Calculated properties

| Crystal | Symmetry | Case | Functional | Remark | Result |
|---|---|---|---|---|---|
| the first transition state in the aqueous cleavage of the Si-F bond of Si(OH)3-F by acid hydrolysis with H3O⁺ | - | 6 further explicit waters, etchant at 1 mol/L, associative path; at this point: Si-O forms | B3LYP-D4/C-PCM | - | distance between the central Si and the leaving F 1.648 Å; imaginary frequency (absolute value) 135 cm-1; Si-O distance (forming bond) 2.257 Å; angle of the bond being formed to the leaving-group bond 175 ° |
| gaseous PtCp2 | - | name: bis(cyclopentadienyl)platinum | binary-encounter-Bethe (BEB) theory on G0W0 levels//ωB97X-D3(BJ) | not checked against measurements | electron-impact ionization rate constant (Maxwellian EEDF, Te = 2 eV) 2.3e-15 m³/s; electron-impact ionization rate constant (Maxwellian EEDF, Te = 3 eV) 1.3e-14 m³/s; electron-impact ionization rate constant (Maxwellian EEDF, Te = 5 eV) 6.3e-14 m³/s; electron-impact ionization rate constant (Maxwellian EEDF, Te = 10 eV) 2.7e-13 m³/s |
| a shorted capacitor of tetragonal (P4mm) PbZr0.5Ti0.5O3 (001) between Ir(001) electrodes | - | 16 cation planes thick, ending in (Zr,Ti)O2 below and PbO above, ordered alloy, fcc Ir strained to fit the film, abrupt single-domain model, polarized away from the top interface, at the interface that the polarization points toward | r²SCAN+rVV10 | not checked against measurements | areal density of O(film)–Ir(electrode) contacts 9.4 per nm²; smallest interatomic separation between film-side O and electrode-side Ir 2.10 Å; avg. contact length, film O to electrode Ir 2.16 Å; areal density of Ti(film)–Ir(electrode) contacts 12.6 per nm²; smallest interatomic separation between film-side Ti and electrode-side Ir 2.71 Å; avg. contact length, film Ti to electrode Ir 2.78 Å |
| thermal ALD of tungsten on W(110) with WOF4 as the precursor, followed by HI and then H2 | - | doses: 10 Pa for 2 s then 100 Pa for 10 s then 100 Pa for 10 s, with 5 s purges | a mean-field microkinetic model on RPBE//rev-vdW-DF2 (worse than guessing on published processes) | this model missed its lab check; saturation is unsure, as dense layers rebuild the surface; no growth of W; that may be false, as this functional puts deposition too far uphill | net W loading per cycle at T = 100 °C 0.00 atoms/nm²; net W loading per cycle at T = 200 °C 0.00 atoms/nm²; net W loading per cycle at T = 300 °C 0.048 atoms/nm² |
| non-crystalline In–Ga–Zn oxide with [In]:[Ga]:[Zn] = 2:1:1 | - | O atom (bonded to 4 In; 3.41 Å from the defect) at an O vacancy holding one H (charge -1; as H on metal; the missing O was bonded to 1 In, 2 Ga and 1 Zn; nearest metals Ga at 1.6 Å, Ga at 1.6 Å, Zn at 2.1 Å, In at 2.1 Å and In at 3.7 Å) | LAK on r²SCAN geometries | such values missed their lab check; a learned potential made the glass; it may ionize in a larger cell; metals trap two of the electrons, and in HSE06 such forms are almost never as stable as charge +1; the sign means little, as η is near 1 | ¹⁷O quadrupolar coupling constant C_Q 2.86 MHz |
| Al2O3 on (001) germanium | - | Al atom (bonded to 4 O at 1.87 to 2.08 Å; 1.7 Å from the defect's centre; 5.1 Å into the amorphous Al2O3 from the interface) at an O vacancy (charge 0; 3.5 Å into the amorphous Al2O3 from the interface) in a stack | HSE06 ΔSCF | atoms' shifts narrowly missed their lab check; one small model of the interface; the frozen core made Al's shifts 12% off in test molecules | Al 2p core-level shift with respect to the mean binding energy in the interior of a-Al2O3 without the defect -0.20 eV |
| thermal ALD of nickel on Ni(111) with NiCl2 as the precursor, followed by O2 and then CH3OH | - | doses: 10 Pa for 2 s then 100 Pa for 10 s then 100 Pa for 10 s, with 5 s purges | a mean-field microkinetic model on RPBE//rev-vdW-DF2 (worse than guessing on published processes) | this model missed its lab check; growth may be false or begin too cold, as the functionals may put it too far downhill; saturation is unsure, as dense layers rebuild the surface; no growth of Ni, with solid NiO favoured | net Ni loading per cycle at T = 100 °C 0.00 atoms/nm²; net Ni loading per cycle at T = 200 °C 0.00 atoms/nm² |
| the reaction AlClF* → AlCl* + F* on Al-terminated NiAl(100) | - | - | rev-vdW-DF2 | this method missed its lab check | transition-state energy relative to the adsorbed reactant 0.38 eV |
| the gas-phase ligand exchange SnCl2 + Al(C2H5)3 → Sn(C2H5)Cl + Al(C2H5)2Cl | - | - | ωB97M-V//ωB97X-D3(BJ) | - | Eckart tunneling correction factor for the highest transition state at 100 °C 1; Eckart tunneling correction factor for the highest transition state at 200 °C 1; Eckart tunneling correction factor for the highest transition state at 300 °C 1; Eckart tunneling correction factor for the highest transition state at 400 °C 1 |
| WSi2 | I4/mmm, no. 139 | H(i) diffusion, ∥ [001], direction of lowest diffusivity, no quantum tunneling | PBEsol + harmonic transition-state theory on rescaled r²SCAN geometries and vibrations | not checked against measurements | log₁₀[D(100 °C)/(m² s⁻¹)] -16.0; log₁₀[D(400 °C)/(m² s⁻¹)] -11.2; log₁₀[D(800 °C)/(m² s⁻¹)] -9.1; Arrhenius activation energy Ea of diffusion at 400 °C 0.79 eV; log₁₀[D₀/(m² s⁻¹)] at 400 °C -5.3 |
| RhSi | Pnma | I migration by the interstitial mechanism, at rest I takes a site of Si and pushes that atom out, in the slowest direction, along [100] | RPBE + harmonic transition-state theory on rescaled r²SCAN geometries and vibrations | not checked against measurements; the lowest interstitial has a host atom off its site, which may take a high barrier to reach; the small cell strains the interstitial, raising its energy; the small cell strains the saddle, raising its energy; one saddle of the network is mostly a move of host atoms, with an assumed prefactor; a lower path may have been missed; most of the impurity would be trapped at vacancies, so a measured diffusivity would be lower | log₁₀[D(100 °C)/(m² s⁻¹)] -43.4; log₁₀[D(400 °C)/(m² s⁻¹)] -27.0; log₁₀[D(800 °C)/(m² s⁻¹)] -19.4; Arrhenius activation energy Ea of diffusion at 400 °C 2.73 eV; log₁₀[D₀/(m² s⁻¹)] at 400 °C -6.6 |
| O-site N with added H close to the a-SiO2/a-InGaZnO4 interface | - | at a depth of 1.3 Å in amorphous InGaZnO4 from interface 1 | HSE06 hybrid DFT | one site in one model; the passivant doesn't stay bonded at the defect | net spin moment, q = +5 1 Bohr magnetons; Hirshfeld spin on the main spin-bearing atom, N, q = +5 0.60 Bohr magnetons |